First-principles data

Task: estimate the PBEsol result for the (010) facet of Sc7Co2S2 (Imm2) (20.3 Å thick).
Answer: mean density of states in a window of roughly ±0.2 eV centred on EF 0.898 states/eV per atom

Q: What does PBEsol give for the (10-10) facet of BaCoO2 (P3121) (16.4 Å thick)?
A: The mean density of states in a window of roughly ±0.2 eV centred on EF is 0.541 states/eV per atom, the spin polarization near EF is -92.19 % and the largest single-site spin moment (m_max) is 2.285 μ_B.

Task: estimate the HSE06 result for the (11-20) facet of Mg2Ag3In (P-3m1) (4.7 Å thick) (remark: doubtful).
Answer: mean density of states in a window of roughly ±0.2 eV centred on EF 0.283 states/eV per atom

Task: estimate the optB88-vdW result for HfTiN2 (R-3m).
Answer: mean density of states in a window of roughly ±0.2 eV centred on EF 0.405 states/eV per atom and mean magnitude of the group velocity on the Fermi surface 6.206 10⁵ m/s

Task: estimate the r2SCAN result for Y3Cu2 (Cmmm).
Answer: mean density of states in a window of roughly ±0.2 eV centred on EF 0.875 states/eV per atom

Q: What does r2SCAN give for the (110) facet of SrFeN2 (P21/c) (8.8 Å thick)?
A: The mean density of states in a window of roughly ±0.2 eV centred on EF is 0.518 states/eV per atom.

Q: What does PBEsol give for a (10-11) slab of magnesium diboride (MgB2) (ca. 11 Å thick)?
A: The mean density of states in a window of roughly ±0.2 eV centred on EF is 0.268 states/eV per atom.

Q: What does r2SCAN give for YScPd2 (P4/mmm)?
A: The mean density of states in a window of roughly ±0.2 eV centred on EF is 0.600 states/eV per atom and the mean magnitude of the group velocity on the Fermi surface is 6.216 10⁵ m/s.

Task: estimate the r2SCAN+rVV10 result for the (100) facet of CoAu8 (I4/mmm) (17.4 Å thick) (remark: not the ground state; doubtful).
Answer: mean density of states in a window of roughly ±0.2 eV centred on EF 0.354 states/eV per atom and spin polarization near EF -28.27 %

Task: estimate the SCAN+rVV10 result for the (010) facet of CaGa4 (C2/m) (12.1 Å thick).
Answer: mean density of states in a window of roughly ±0.2 eV centred on EF 0.359 states/eV per atom

Q: What does HSE06 give for Y6MnAs2 (P-62m)?
A: The mean density of states in a window of roughly ±0.2 eV centred on EF is 0.260 states/eV per atom, the spin polarization near EF is 26.10 % and the largest single-site spin moment (m_max) is 4.150 μ_B.

Task: estimate the MS-PBEl result for the (10-10) facet of HfNb2C3 (P-3m1) (5.5 Å thick).
Answer: mean density of states in a window of roughly ±0.2 eV centred on EF 0.604 states/eV per atom

Q: What does BEEF-vdW give for the (110) surface of Pt2Ni5Ga2 (C2/m) (13.5 Å film)?
A: The mean density of states in a window of roughly ±0.2 eV centred on EF is 1.263 states/eV per atom.

Task: estimate the LDA result for the (010) facet of Pt6Cu5Al (Cmmm) (5.9 Å thick).
Answer: mean density of states in a window of roughly ±0.2 eV centred on EF 0.654 states/eV per atom

Q: What does PBEsol give for the (001) facet of SrMg2Pt (Cmcm) (12.2 Å thick)?
A: The mean density of states in a window of roughly ±0.2 eV centred on EF is 0.534 states/eV per atom.

Q: What does LDA give for the (100) facet of TiNbSb (P4/nmm) (8.8 Å thick)?
A: The mean density of states in a window of roughly ±0.2 eV centred on EF is 1.002 states/eV per atom.